According to CCSD(T)//ωB97X-D3(BJ), the gas-phase insertion reaction of SiHCl with TiCl4 giving Ti(SiHCl2)Cl3 (remark: the same calculation in ωB97M-V missed its lab check on transition metals' reaction enthalpies) has a molar reaction enthalpy ΔrH at T = 298 K of -120.8 kJ/mol.

At the rev-vdW-DF2//r²SCAN+rVV10 level, the etch step (*Ge)2(*GeH)Si(OH) + HCl(g) → (*Ge)2SiCl(OH) + *GeH2 (HCl breaking the Si-Ge dimer bond) on (100)-oriented Si0.5Ge0.5 with every surface dimer passivated as Si–OH and Ge–H, on alternate sides of the dimer row (central Si with r(Si–O) = 1.66 Å and r(Si–Ge) = 2.39, 2.39, 2.46 Å before reaction, scissile bond 2.46 Å, A_cell = 1.22 nm²) (remark: not checked against measurements; one random arrangement of the alloy) shows a binding energy of the reactant to the surface (negative if bound) of -0.46 eV and an energy change on forming the product from the separated reactants of -0.93 eV.

According to r²SCAN, an O atom (bonded to 1 Ga and 2 Zn; 3.43 Å from the defect) at an O vacancy with one H 4.3 Å away (charge -1; as H on metal; the missing O was bonded to 2 In and 2 Zn; the metals nearest to the vacant site are In at 1.7 Å, Zn at 1.9 Å, Zn at 2.0 Å, Zn at 2.6 Å and Zn at 3.3 Å) in amorphous In-Ga-Zn oxide (In:Ga:Zn = 1:1:2) (remark: not checked against measurements; a learned potential made the glass; it may ionize in a larger cell; metals trap two of the electrons, and in HSE06 such forms are almost never as stable as charge +1; includes a lasting rearrangement of the glass; without the cell's charged background, about 0.2 eV higher per unit of positive charge; with the core hole its sign may differ) has an initial-state O 1s core-level shift (CLS) from the mean O binding energy in the defect-free film of -0.73 eV and an O 1s binding energy shift in the initial-state approximation, relative to the same atom without the defect of -0.33 eV.

According to r²SCAN+rVV10, one triplet O2 molecule in a-GeO2 (solute at rest in its lowest-energy site in one amorphous cell, centred 3.15 Å from the nearest atom of the solute-free host, minimum solute–host separation r(O–O) = 3.05 Å) (remark: a learned potential made the glass; the search can miss sites where the gas takes an electron or reacts) has a molecular Bader charge of -0.01 e, a fraction of the free-molecule spin retained on the molecule of 0.99, an intramolecular bond distance of 1.224 Å, a displacement of the most displaced atom of the amorphous host of 0.05 Å and a host strain energy of 0.00 eV.

According to rev-vdW-DF2, a bilayer of GaSe-type GaInSe2 (Se-In-Ga-Se from the bottom) on SnSe2 midway between AbC AccA and AbC BaaB stacking (stacking written from the bottom layer up, anion sites capitalized, lattice mismatch fully accommodated by strain) (remark: not checked against measurements; sensitive to the choice of valence shells) has an energy relative to AbC AccA stacking of 21.92 meV per unit cell and a van der Waals gap (distance between facing atomic planes) of 3.173 Å.

At the r²SCAN level, the V_Co–Ar complex in cobalt monoaluminide (Pm-3m, cubic) (8 Al and 6 Co around the argon atom) (remark: run without spin, though r2SCAN would give the crystal moments) shows a shortest argon-aluminum distance of 2.57 Å, a shortest argon-cobalt distance of 2.90 Å and an Ar–vacancy distance (vacancy on the nearest ideal Co site) of 0.00 Å.

According to r²SCAN, the aluminium antimonide(1 1 1) surface (F-43m, cubic) (one face of a slab cut with steps, 21.4 Å thick, lateral cell 8.73 by 8.73 Å, included angle 60°, Sb lying 0.84 Å under that face's outermost atom) (remark: the clean faces are a reconstruction, which may need heat to form; may depend on the slab's thickness) has a net Bader charge of -1.49 e and a shortest antimony-aluminum distance of 2.666 Å.

At the RPBE//rev-vdW-DF2 level, the reaction MoF6* + SiCl3* → MoF5* + SiCl3F* on Si-terminated hexagonal MoSi2(10-11) (remark: the surface itself rearranges; only an estimate, as no saddle converged; further bonds break past the saddle) shows a ΔE‡ from the separately adsorbed reactants of 1.17 eV.

At the HSE06 on r²SCAN geometries level, Si-doped BAs (F-43m, 6.25% of B sites substituted, 2.3×10²¹ cm⁻³) (non-SOC calculation, ordered array of neutral impurities, host at its undoped r2SCAN lattice constants) (remark: this method missed its lab check) shows a computed ΔEg on doping (host-like band edges) of -0.167 eV.

According to r²SCAN+rVV10, α-PbO2-type TiO2 with 2 Sc for Ti and 1 Mo for Ti in 16 formula units (lowest arrangement found, stress-free) (remark: this method missed its lab check; the rutile cell can't hold a distortion that may lower it; these methods wrongly put other TiO2 phases below rutile; the α-PbO2-type cell's phonons weren't tested) has a relative energy (rutile = 0) of -39.8 meV per formula unit.

At the HSE06-D3(BJ)//r²SCAN+rVV10 level, the etch step (*Ge)2(*GeH)GeH + Br(g) → (*Ge)2(*GeH)Ge• + HBr(g) (Br• taking H) on germanium (100) surface in the 2×1 reconstruction with one hydrogen atom at each end of every dimer (cell area 1.28 nm²) (remark: not checked against measurements; a state is metallic, and so sensitive to the k-mesh; its electronic state is in doubt; the gas has taken charge in one state, which semilocal DFT tends to put too low; without the halogen atom's spin-orbit coupling) shows a binding energy of the reactant to the surface (negative if bound) of -1.17 eV.

At the HSE level, Sn replacing Ta (Sn_Ta) in B-ditantalum pentoxide (C2/c, monoclinic) (remark: not checked against measurements) shows a minimum stable charge state of -1 e.

According to G0W0@ωB97X-D3(BJ)//ωB97X-D3(BJ), gaseous Hf(OiPr)2 (name: diisopropoxohafnium) (remark: not checked against measurements) has a binding energy of occupied level 7, counted from the highest, with levels of like energy grouped of 13.9 eV, a binding energy of occupied level 8, counted from the highest, with levels of like energy grouped of 13.9 eV, a binding energy of occupied level 9, counted from the highest, with levels of like energy grouped of 14.9 eV, a binding energy of occupied level 10, counted from the highest, with levels of like energy grouped of 15.4 eV, a binding energy of occupied level 11, counted from the highest, with levels of like energy grouped of 15.7 eV and a binding energy of occupied level 12, counted from the highest, with levels of like energy grouped of 16.2 eV.

According to rev-vdW-DF2//r²SCAN+rVV10, the reaction AsH3(g) → AsH2* + H* (dissociative adsorption; AsH2 goes to the Ga atom and H to the As atom) at two bonded surface atoms (bare Ga and bare As) on GaAs (110) (clean surface, in-plane strain −3.0%) (1.27 nm² supercell) (remark: r2SCAN+rVV10 missed its lab check on barriers) has an activation energy from the adsorbed state of 1.08 eV, an ETS − E(separated reactants) of 0.60 eV and a reverse reaction barrier of 0.61 eV.

At the PBEsol ΔSCF on r²SCAN+rVV10 geometries level, a C atom (in C12H13Ru; bonded to H, 2 C and Ru, and to Ru of the surface) of reacted (benzene)(1,3-cyclohexadiene)ruthenium (split into C12H13Ru (on Al and Ru) and H (on Ru)) on bare RuAl(110) (coverage 1.00 per nm²) (remark: not checked against measurements; other products may be lower) shows a core-level C 1s binding-energy shift (relative to C bonded to H, 2 C and Ru in gaseous Ru(C6H6)(chd), C-C 1.42 to 1.43 Å, C-Ru 2.13 Å, after adding the adsorbate-free surface's work function) of -0.26 eV.

At the ωB97X-D3(BJ) level, the gas-phase protonolysis TS for HfFI3 + HI → HfI4 + HF (via the spin-singlet route) shows an imaginary-mode wavenumber (magnitude) of 703 cm⁻¹ and a sum of Hirshfeld atomic charges Σq over the fragment from reactant 1 of -0.08 e.

At the LC-ωPBE-D3(BJ)/SMD//B3LYP-D4 level, the aqueous oxidation of the Ge-Ge bond of GeH-Ge at a corner of a ten-atom cage cut from germanium and capped with H, as on a (111) face (a cluster model of germanium) by HO2⁻ (3 further explicit waters, etchant at 1 mol/L, multistep oxidation) (remark: this method missed its lab check; the change with temperature is unreliable; ωB97M-V's barriers for Ge and SiGe are far above those from measured etch rates) shows a common logarithm of the transition-state theory (TST) rate per bond per second in 1 molar etchant at 80 °C of -10.6.

According to HSE, an O vacancy near the interfaces of HfO2 over SiO2 on Si(001) (d = 0.4 Å into a-SiO2 from the second SiO2–HfO2 interface (#3), site coordinated by 2 Hf and 1 Si) (remark: one site in one model) has a total spin magnetisation in charge state +2 of 0.00 μ_B and a shortest distance between neighboring atoms across the vacancy, Si-Hf, charge state +2 of 3.68 Å.

At the DD-r²SCAN level, Pd replacing In (Pd_In) in zinc-blende indium monophosphide (F-43m, cubic) (total spin moment of 2 μB in the +1 charge state and 3 μB in the 0 charge state) (remark: the same atoms are lower as another defect; the spin is unsure) shows a configuration-coordinate difference ΔQ between the q = +1 and q = 0 equilibrium geometries of 1.69 amu^½ Å and a largest single-atom relaxation between charge states +1 and 0 of 0.08 Å.

At the r²SCAN+rVV10 level, the etch step (*C)3SiH + Cl(g) → (*C)3Si• + HCl(g) (Cl• taking H) on (0001) face of 4H-SiC with one hydrogen atom bonded to every surface silicon atom (cell area 0.98 nm²) (remark: not checked against measurements; on the hexagonally stacked one of this polytype's two terraces; without the halogen atom's spin-orbit coupling) shows a ΔE (separated reactants → separated products) of -0.64 eV.

At the r²SCAN level, Re at the Rh/TiN coincidence phase boundary with (111) planes facing each other and Ti-terminated TiN (site of lowest segregation energy, one solute atom per 1.00 nm², near-coincidence match of 16:13 surface cells, in-plane rotation 13.9°, misfit accommodated by straining TiN -0.4% and -0.4%) (remark: an idealized interface, with no sites tried inside the TiN) shows a distance from the Re solute to the nearest Rh atom of 2.63 Å, a Bader charge on the Re solute atom of 0.62 e and a V_Vor(Re solute) of 13.6 Å^3.

At the PBEsol ΔSCF on HSE06 geometries level, a Si atom (bonded to 1 H at 1.48 Å, 2 Si at 2.35 Å and 1 Ge at 2.39 Å; bonded to the added H; 1.5 Å into the Si0.75Ge0.25 from the Si0.75Ge0.25/SiO2 interface at the channel's upper face) at a Si vacancy with added 2 H (charge 0; 2.5 Å into the Si0.75Ge0.25 from the Si0.75Ge0.25/SiO2 interface at the channel's upper face) in a stack of Si0.75Ge0.25(001) channel strained to Si with HfO2/SiO2 as gate dielectric (remark: atoms' shifts narrowly missed their lab check; one small model of the interface; the alloy is an ordered stand-in; the frozen core made Si's shifts 12% too large in test molecules) shows a Si 2p CLS vs. the mean BE in the defect-free Si0.75Ge0.25 interior of -0.24 eV, an initial-state component of the Si 2p binding-energy shift, referenced to the average peak position inside the pristine Si0.75Ge0.25 of -0.51 eV and a Si 2p final-state shift vs. the average peak position in the interior of the pristine Si0.75Ge0.25 of 0.27 eV.

At the DD-r²SCAN level, Sr on Hf's site next to W on Hf's site in monoclinic HfO2 (P21/c) (in its lowest form at each charge) (remark: the supercell may bias an open shell's anisotropy; not checked against measurements) shows a dΔE_f/dε for (001) in-plane biaxial strain (positive in tension), q = -2, εF = 0 at the VBM of -262 meV/% and a dE^f/dε under [100] uniaxial tension, charge state -2, EF = EV of -165 meV/%.

At the r²SCAN+rVV10 level, the band of the Si-O stretch of OH bonded to Si and Zr (one mode per cell) at the reacting site before the step Zr-O-H* + Hf(NMe2)4 → Zr-O-Hf(NMe2)3* + HNMe2 (earlier: ZrCl4 binds at O-H and loses Cl as HCl, then H2O replaces the grafted group's Cl with OH, releasing HCl (three times)) on SiO2(101) (α-cristobalite, 4.9 single silanols/nm²) (1.6 nm² surface cell) shows an average bond length for the stretching mode of 1.665 Å and a Cartesian IFC between the bonded atoms in the bond direction of 20.4 eV/Å².

At the CCSD(T)//ωB97X-D3(BJ) level, the gas-phase dissociative ionization e⁻ + GeH3(NEt2) → GeH3 + NEt2⁺ (rearranged) + 2 e⁻ (remark: not checked against measurements) shows a 0 K thermochemical threshold energy of 8.15 eV.

At the r²SCAN level, an In atom (with a share of the trapped electrons; neighbours O at 2.07, 2.09 and 2.20 Å; nearest metal In at 2.86 Å; 1.93 Å from the defect) at an O vacancy (charge 0; the missing O was bonded to 4 In; nearest metals In at 1.5 Å, In at 1.9 Å, In at 2.4 Å, In at 2.6 Å and In at 3.7 Å) in amorphous 10:1:1 indium-gallium-zinc oxide (remark: such values missed their lab check, which had only other elements; a learned potential made the glass; includes a lasting rearrangement of the glass) shows a quadrupole coupling constant C_Q of ¹¹⁵In of 237 MHz and an EFG asymmetry parameter η of 0.81.

At the HSE level, Si replacing Al paired with Li replacing Al (Si_Al–Li_Al) in 2H-aluminium nitride (charge 0, spin 1/2, about C1 symmetry, nucleus: Al with 4 N at 1.87 to 1.91 Å, 1.89 Å from the atom with the most spin, the lower in isotropic coupling's size of 2 such) (remark: the isotropic part lacks core polarization) shows a principal ²⁷Al hyperfine coupling of smallest magnitude of -24.7 MHz, a principal ²⁷Al hyperfine coupling of second-largest magnitude of -27.1 MHz and a largest-magnitude principal component of A(²⁷Al) of -28.0 MHz.

According to ωB97M-V/SMD//B3LYP-D4, the aqueous cleavage of the Ge-O bond of Ge(OH)3-OSiH3 (a cluster model of SiGe's oxide) by OH⁻ (no further explicit waters, etchant at 1 mol/L, associative path) (remark: this method missed its lab check; with so few waters the barrier may be far off) has a gas-phase ΔEel part of the activation Gibbs energy at 25 °C of 11.2 kJ/mol, a continuum solvation term of the activation Gibbs energy ΔG‡ at 25 °C of 28.4 kJ/mol, a ZPE correction to the activation free energy at 25 °C of -1.7 kJ/mol, a thermal enthalpy component of the free energy barrier at 25 °C of -3.5 kJ/mol and an entropic barrier −TΔS‡ at 25 °C of 7.6 kJ/mol.

At the HSE level, Mn on Hf's site in HfSiO4 (I41/amd) (charge -1, spin 2, about C2v symmetry, nucleus: Hf with 8 O at 2.01 to 2.28 Å, 3.64 Å from the atom with the most spin, mean of 2 alike) (remark: hardly checked against measurements for such a metal; the isotropic part lacks core polarization) shows a principal component of A(¹⁷⁷Hf) with the smallest absolute value of 0.45 MHz, a ¹⁷⁷Hf A-tensor eigenvalue of intermediate magnitude of 0.54 MHz and a hafnium-177 hyperfine interaction tensor eigenvalue farthest from zero of 0.86 MHz.

According to r²SCAN on r²SCAN+rVV10 geometries, a Pca2_1 ZrO2 (010) slab in vacuum (6 cation layers) (polar axis c, 2×1 cell, bare, 1 La for Zr and 1 interstitial H per 54 Å² cell, dopants in the outermost cation layer) (remark: not checked against measurements) has a ΔE_sol (host + hexagonal La2O3 + H2O → doped host + monoclinic ZrO2) of -2.045 eV per La and a change in the vacuum level difference across the slab relative to the undoped slab (surface closer to the dopants minus surface farther away) of -1.68 eV.

According to r²SCAN+rVV10, the reaction Si-O + NH3 → Si-NH2 + H-O of one molecule with one Si-O bond in a-CaMgSi2O6 (3-bond average, typical sites) (remark: barely checked against measurements; a learned potential made the glass; probably about 0.2 eV too low, to judge by coupled cluster on molecules; the search is unsure in glasses with a metal; at some sites it includes a lasting rearrangement of the glass) has a transition-state energy relative to the gas-phase molecule and pristine glass of 1.98 eV.

According to LAK on r²SCAN geometries, an In atom (bonded to 5 O; 2.83 Å from the defect) at an O vacancy with one H 3.4 Å away (charge -1; as H on metal; the missing O was bonded to 2 Ga and 2 Zn; the metals nearest to the vacant site are Zn at 1.3 Å, Zn at 1.6 Å, Ga at 2.3 Å, In at 2.8 Å and Ga at 3.2 Å) in a-InGaZnO4 cooled at a rate of 3 × 10¹² K/s (remark: such values missed their lab check, which had only other elements; a learned potential made the glass; it may ionize in a larger cell; metals trap two of the electrons, and in HSE06 such forms are almost never as stable as charge +1; the sign means little, as η is near 1) has a quadrupole coupling constant C_Q of ¹¹⁵In of -141 MHz.